tetragonal ScPd14Ag (P4/mmm, No. 123), neutral missing Pd atom (site 1 of 5), cell size N_atoms = 32; DFT (PBEsol); density of states within about 0.4 eV of the Fermi energy: 1.150 states/eV per atom
cubic FeZrF6; DFT (LDA); density of states within about 0.4 eV of the Fermi energy: 0.489 states/eV per atom; electron spin polarization in an energy window around EF: -100 %; maximum site-projected spin moment: 3.400 μB
orthorhombic Ga3Al4N3As4 (Imm2, No. 44), Si incorporated on the As sublattice (site 2 of 4), doped with 25% silicon; r²SCAN+SOC (remark: doubtful); density of states within about 0.4 eV of the Fermi energy: 0.143 states/eV per atom
monoclinic La3InO3 (C2/m, No. 12), neutral missing La atom (site 1 of 3), cell size N_atoms = 28; hybrid DFT (HSE06) (remark: doubtful); density of states within about 0.4 eV of the Fermi energy: 0.268 states/eV per atom
TiTa3Co7Cu (P3m1); DFT (PBEsol); density of states within about 0.4 eV of the Fermi energy: 1.335 states/eV per atom; electron spin polarization in an energy window around EF: -8.75 %; maximum site-projected spin moment: 0.828 μB
YIrGe (Pnma), neutral Ge vacancy, 24-atom cell; hybrid DFT (HSE06); density of states within about 0.4 eV of the Fermi energy: 0.352 states/eV per atom
tetragonal Hf5Co2Au (I4/mcm, No. 140), neutral Hf antisite on the Co site, cell size N_atoms = 32; DFT (r2SCAN); density of states within about 0.4 eV of the Fermi energy: 0.842 states/eV per atom
La2RuPt3As4 (P-4m2); HSE03; density of states within about 0.4 eV of the Fermi energy: 0.382 states/eV per atom
tetragonal PdNi2S4 (I4_1/amd, No. 141), Zn incorporated on the Ni sublattice, 1 in every 8 substituted; vdW-DF3-opt1; density of states within about 0.4 eV of the Fermi energy: 0.553 states/eV per atom
monoclinic Sn6Te3Se2 (C2/m, No. 12); DFT (r2SCAN); density of states within about 0.4 eV of the Fermi energy: 0.354 states/eV per atom
triclinic CaAu2In2 (P-1, No. 2), Tl incorporated on the In sublattice (5-fold site), 1 in every 12 substituted; hybrid DFT (HSE06); density of states within about 0.4 eV of the Fermi energy: 0.250 states/eV per atom
monoclinic ordered Zr1.5Ti1.5TaSi4 (Pm, No. 6); hybrid DFT (HSE06); density of states within about 0.4 eV of the Fermi energy: 0.385 states/eV per atom
BaZn2Bi2 (P-3m1); rev-vdW-DF2; density of states within about 0.4 eV of the Fermi energy: 0.127 states/eV per atom
rhombohedral Ti2SbS (R3m, No. 160); v2-sregTM; density of states within about 0.4 eV of the Fermi energy: 0.709 states/eV per atom
hexagonal Hf2GeSb (P6_3/mmc, No. 194), neutral Sb antisite on the Ge site, cell size N_atoms = 32; DFT (PBEsol); density of states within about 0.4 eV of the Fermi energy: 0.459 states/eV per atom
tetragonal ZrMn2Pd9 (P4/mmm, No. 123), neutral missing Pd atom (site 3 of 4), cell size N_atoms = 24; DFT (PBEsol); density of states within about 0.4 eV of the Fermi energy: 0.719 states/eV per atom; electron spin polarization in an energy window around EF: 10.15 %; net magnetic moment of the simulation cell (spin only): 16.61 μB; maximum site-projected spin moment: 3.951 μB